Computed values

Task: estimate the DD-PBE0 result for O interstitial in amorphous In-Ga-Zn-O (In:Ga:Zn = 1:4:1) (site where the defect resides as a peroxide in charge state 0, first O coordinated by Ga (1.92, 1.95 Å), second O by Ga (2.03 Å) and Zn (2.06 Å), Fermi level at the conduction band minimum, relative to ½O2) (remark: a learned potential made the glass; not checked against measurements, and a related check on crystals missed; one site in one model; includes a lasting rearrangement of the glass).
Answer: defect formation energy, q = -2 -2.63 eV

Task: estimate the r²SCAN+rVV10 result for the reaction Si-N + H2S → Si-SH + H-N of one molecule with one Si-N bond in amorphous SiOCN with 11% H (modelled as Si40O40N18C10H14) (at one 1.74 Å bond picked as typical, with the attacked Si bonded to 3 O and 1 N, and the leaving N to 1 H and 2 Si at angles of 107° and 139° to the bond, with the molecule beside it, before it reacts) (remark: the glass is a bond-switching model).
Answer: separation between the Si under attack and the departing N 1.74 Å, d(Si–S) between the attacked atom and the S from the molecule 4.20 Å, distance between the S of the molecule and the transferred H 1.34 Å and distance between the leaving N and the transferred H 4.48 Å

Task: estimate the DD-r²SCAN result for the P_Si–Al_Si center in ZrSiO4 (space group I41/amd) (lowest-energy configuration for each charge state) (remark: not checked against measurements).
Answer: relaxation volume of the defect with charge 0 2.7 Å^3, biaxial strain coefficient of the formation energy, (001) plane, tensile strain positive, charge state q = 0 -29 meV/% and dE_f/dε (uniaxial stress ∥ [100], tensile ε > 0, q = 0) -14 meV/%

Q: What does ωB97X-D3(BJ) give for an intermediate in the oxidative addition reaction RuH2(PF3)3 + SiH2Cl2 → RuH3(SiHCl2)(PF3)3 in the gas phase (on the singlet surface, new bonds made with the old ones still present)?
A: The entropy minus the summed entropies of the isolated reactants, all at 1 bar and 298 K is -184.1 J/(mol K), the H–Si bond length for the shorter additional bond between the two reactants is 2.02 Å, the MBO(H–Si) for the shorter additional inter-reactant bond is 0.23, the d(H–Si) of the longer extra bond linking the two reactants is 2.05 Å, the H-Si Mayer bond index for the longer of the additional bonds between the reactant fragments is 0.21 and the Hirshfeld charge of the first reactant fragment is 0.18 e.